formula & space group & case & functional & result \\
\hline
Hf$_{4}$Se(100) slab & I$\bar{4}$2d & thickness t = 4.1 Å & optB88-vdW & density of states N(E) averaged over approximately E$_{F}$ ± 0.2 eV 0.980 states/eV per atom \\
Cu$_{2}$In$_{3}$ & P$\bar{3}$m1 & Zn substituting for In (11-fold site), substituted fraction x = 1/18 & HSE06 hybrid DFT & density of states N(E) averaged over approximately E$_{F}$ ± 0.4 eV 0.290 states/eV per atom \\